formula & space group & method & ε$_s$ \\
\hline
Be3OF4 & Amm2 & r2SCAN & 4.2 \\
Be$_3$O$_2$F$_2$ & No. 36 & r²SCAN+rVV10 & 5.0 \\
delafossite CuCoO$_2$ & No. 166 & r²SCAN+U & 10.7 \\
Rh$_2$O$_3$ & No. 12 & r2SCAN & 14.6 \\
RuSi4P4 & P1 & r2SCAN & 16.4 \\
NaOCN & R3m & r2SCAN & 4.1 \\
Lu(OH)Cl$_2$ & No. 11 & r²SCAN+D4 & 7.4 \\
Ra$_2$LaBiO$_6$ & No. 148 & r2SCAN & 26.3 \\
CuAu$_3$S$_2$ & No. 2 & r2SCAN & 9.5 \\
Li2HgSc2Te5 & R3m & r²SCAN+rVV10 & 21.8 \\
MgH$_2$F$_4$ & No. 14 & r²SCAN+rVV10 & 4.4 \\
CsLuS2 & P63/mmc & r2SCAN & 11.5 \\